Calculated properties

Formula & Symmetry & System & Theory & Remark & Result \\
\hline
W3O8 & P2/c & Nb substituting for W (site 1 of 2), 1 in 12 & r2SCAN+D3(BJ)-ATM & - & DOS near E$_{F}$ (about ±0.4 eV) 0.390 states/eV per atom \\
Ni6Zn2C & Fm-3m & Al substituting for Zn, 1 in 8 & r2SCAN meta-GGA & - & DOS near E$_{F}$ (about ±0.4 eV) 0.357 states/eV per atom \\
Ti$_{6}$PtAu & Pm-3, cubic & neutral titanium monovacancy, 32 atoms per supercell & MS0 & - & DOS near E$_{F}$ (about ±0.4 eV) 1.117 states/eV per atom \\
TaSe$_{2}$ & C2/m, monoclinic & - & r2SCAN meta-GGA & - & DOS near E$_{F}$ (about ±0.4 eV) 0.393 states/eV per atom \\
La$_{5}$AgPb$_{3}$ & P6$_{3}$/mcm, hexagonal & - & r2SCAN+SOC & - & DOS near E$_{F}$ (about ±0.4 eV) 0.935 states/eV per atom \\
1T-TaS$_{2}$ & - & substitutional ruthenium impurity at the tantalum site, 1 of 9 replaced & HSE06 hybrid DFT & - & DOS near E$_{F}$ (about ±0.4 eV) 0.315 states/eV per atom \\
Ag$_{4}$Al$_{7}$ & P1, triclinic & substitutional magnesium impurity at the silver site (site 2 of 4), 1 of 12 replaced & r2SCAN meta-GGA & - & DOS near E$_{F}$ (about ±0.4 eV) 0.290 states/eV per atom \\
Ti$_{5}$Se$_{4}$ & I4/m, tetragonal & substitutional lanthanum impurity at the titanium site (7-fold site), 20% La doping & HISS & - & DOS near E$_{F}$ (about ±0.4 eV) 0.545 states/eV per atom \\
ZrTa$_{2}$AlC$_{2}$ & P6$_{3}$/mmc, hexagonal & neutral aluminum monovacancy, 48 atoms per supercell & HSE06 hybrid DFT & doubtful: the average over energy may be far from the value at the Fermi level itself, and can even change the other way & DOS near E$_{F}$ (about ±0.4 eV) 0.267 states/eV per atom \\
Ta$_{3}$Sn & Pm-3n, cubic & substitutional beryllium impurity at the tin site, 12.5% Be doping & TASK & doubtful: the average over energy may be far from the value at the Fermi level itself, and can even change the other way & DOS near E$_{F}$ (about ±0.4 eV) 0.896 states/eV per atom \\
ordered Cd$_{0.8}$Hg$_{0.2}$O & C2/m, monoclinic & substitutional nitrogen impurity at the oxygen site (next to 6 Cd), 1 of 15 replaced & DFT (PBEsol) & - & DOS near E$_{F}$ (about ±0.4 eV) 0.319 states/eV per atom \\
Rh$_{2}$AgZn$_{3}$ & P4/mmm, tetragonal & neutral antisite silver on the zinc sublattice (next to 4 Ag, 4 Rh and 6 Zn), 24 atoms per supercell & r2SCAN meta-GGA & - & DOS near E$_{F}$ (about ±0.4 eV) 0.343 states/eV per atom \\
BaAu$_{3}$Bi$_{3}$ & P6$_{3}$/m, hexagonal & - & DFT (PBEsol) & - & DOS near E$_{F}$ (about ±0.4 eV) 0.383 states/eV per atom; modulus of rigidity (Hill average) 16.09 GPa; Young's modulus E in the Hill approximation 43.79 GPa; C11 62.58 GPa; C12 38.62 GPa; C13 48.12 GPa \\
Ni$_{2}$B & Pnma, orthorhombic & - & DFT (PBEsol) & - & DOS near E$_{F}$ (about ±0.4 eV) 0.595 states/eV per atom \\
Ag$_{3}$In & C2/m, monoclinic & - & r2SCAN+SOC & - & DOS near E$_{F}$ (about ±0.4 eV) 0.297 states/eV per atom \\
Mg2LaSi2 & I4/mmm & neutral Mg vacancy, 25-atom cell & DFT-LDA & - & DOS near E$_{F}$ (about ±0.4 eV) 0.503 states/eV per atom \\
ScZrRuGa & P4mm & Cd substituting for Sc, 1 in 8 & BEEF-vdW & - & DOS near E$_{F}$ (about ±0.4 eV) 0.438 states/eV per atom \\
Sr$_{4}$YTe$_{5}$ & I4/m, tetragonal & - & WC & - & DOS near E$_{F}$ (about ±0.4 eV) 0.338 states/eV per atom \\
Ba$_{2}$Ag$_{3}$GaSn$_{4}$ & P-4m2, tetragonal & substitutional indium impurity at the silver site (4-fold site), 1 of 12 replaced & SG4 & - & DOS near E$_{F}$ (about ±0.4 eV) 0.380 states/eV per atom \\
ordered Zr$_{1.5}$Ti$_{1.5}$CN$_{2}$ & Pmm2, orthorhombic & substitutional hafnium impurity at the zirconium site (next to 6 N), 16.7% Hf doping & r2SCAN meta-GGA & - & DOS near E$_{F}$ (about ±0.4 eV) 0.331 states/eV per atom \\
A15 Nb$_{3}$Sn & Pm-3n, cubic & substitutional calcium impurity at the tin site, 1 of 8 replaced & MS-B86bl & - & DOS near E$_{F}$ (about ±0.4 eV) 1.083 states/eV per atom \\
TiRuAl$_{5}$ & P4/mmm, tetragonal & substitutional zirconium impurity at the titanium site, 1 of 4 replaced & r2SCAN meta-GGA & - & DOS near E$_{F}$ (about ±0.4 eV) 0.379 states/eV per atom \\
TiCoNiCu & F-43m, cubic & - & HSE06 hybrid DFT & - & DOS near E$_{F}$ (about ±0.4 eV) 0.359 states/eV per atom \\
NaBaNb$_{2}$O$_{6}$ & P4/mmm, tetragonal & substitutional strontium impurity at the barium site, 16.7% Sr doping & optB88-vdW & - & DOS near E$_{F}$ (about ±0.4 eV) 0.167 states/eV per atom \\
Sr2CuO2Cl2 & I4/mmm & neutral O vacancy, 35-atom cell & r2SCAN meta-GGA & - & DOS near E$_{F}$ (about ±0.4 eV) 0.098 states/eV per atom \\
Ba$_{2}$Al$_{7}$Ge & P-4m2, tetragonal & substitutional silicon impurity at the aluminum site (site 3 of 5), 1 of 28 replaced & DFT (PBEsol) & - & DOS near E$_{F}$ (about ±0.4 eV) 0.291 states/eV per atom \\
MgMoPt6 & P4/mmm & Al substituting for Mg, 1 in 4 & OFR2 & - & DOS near E$_{F}$ (about ±0.4 eV) 0.705 states/eV per atom \\
Y4AlS3 & Cmmm & neutral Y vacancy (next to 2 Al and 4 S), 32-atom cell & DFT (PBEsol) & - & DOS near E$_{F}$ (about ±0.4 eV) 0.421 states/eV per atom \\
Ba$_{2}$CuGa$_{7}$ & P4mm, tetragonal & neutral barium monovacancy (next to 4 Cu and 12 Ga), 30 atoms per supercell & HSE06 hybrid DFT & - & DOS near E$_{F}$ (about ±0.4 eV) 0.331 states/eV per atom \\
Y3RhZn2 & P4/mmm & Pt substituting for Rh, 1 in 4 & mBEEF & - & DOS near E$_{F}$ (about ±0.4 eV) 0.637 states/eV per atom \\
VIrRh2 & P4/mmm & neutral V vacancy, 32-atom cell & DFT (PBEsol) & - & DOS near E$_{F}$ (about ±0.4 eV) 0.803 states/eV per atom \\
C15 TaV2 & Fd-3m & Mn substituting for Ta, 1 in 8 & optB88-vdW & doubtful: the run may have ended in a false, metastable or unconverged electronic or spin state & DOS near E$_{F}$ (about ±0.4 eV) 1.244 states/eV per atom; net spin magnetic moment per cell 0.000 Bohr magnetons; largest atomic spin magnetic moment 0.004 Bohr magnetons \\